Compound	System	Functional	Remark	Result
near-interfacial H_i defect in an a-La₂O₃/a-SiO₂ stack	4.0 Å into the amorphous La2O3 from interface 1, bonded to 1 La + 1 O at charge +1, bonded to 3 La at charge -1	HSE	one site in one model; a metastable level; includes a wider rearrangement of the stack; the H stays a proton, with its electrons on the stack's own atoms; a charge may be bound only by the small cell; this method missed its lab check	E_t − E_v (0/-1), a-La₂O₃ 2.60 eV; E_c − E(0/-1), amorphous La₂O₃ 2.12 eV; E_t − E_v (0/-1), a-SiO₂ 4.72 eV; E_c − E(0/-1), amorphous SiO₂ 2.75 eV
interstitial H near the interface of amorphous La2O3 on amorphous HfO2	6.3 Å into the amorphous La2O3 from interface 2, bonded to 1 O at charge +1, bonded to 4 La at charge -1	HSE	one site in one model; a metastable level; the H stays a proton, with its electrons on the stack's own atoms; this method missed its lab check	E_t − E_v (+1/0), a-La₂O₃ 4.04 eV; E_c − E(+1/0), amorphous La₂O₃ 0.68 eV; E_t − E_v (+1/0), a-HfO₂ 4.75 eV; E_c − E(+1/0), amorphous HfO₂ 0.80 eV